First-principles data

Calculations on neutral Ag on the Ti site (next to 8 Al, 2 Ni and 2 Ti) in orthorhombic Ti4NiAgAl6 (space group Imm2, No. 44) (24-atom cell, from the pure elements) with DFT-LDA (remark: doubtful: it includes the strain energy of another functional's geometry) yield a ΔEf of 1.59 eV. With HSE06 hybrid DFT, we obtain for S substituting for Se (site 1 of 3) in monoclinic La6BiSe5 (space group C2/m, No. 12) (1 in 15) (remark: doubtful: it includes the strain energy of another functional's geometry) a ΔE_sub of -0.25 eV. With GGA-PBEsol, we obtain for trigonal BaSr2Al2SnO9 (space group P-3m1, No. 164) a density of electronic states g(E) within roughly 0.4 eV on either side of the Fermi level of 0.644 states/eV per atom and an energy relative to the composition-weighted average of Sr3Al2SnO9 and Ba3Al2SnO9 in their P-3m1 forms of 6.737 meV/atom. With GGA-PBEsol, we obtain for the tetragonal NbRuCu (110) surface (space group I4mm, No. 107) (4.6 Å film) an E_surf of 2.19 J/m^2.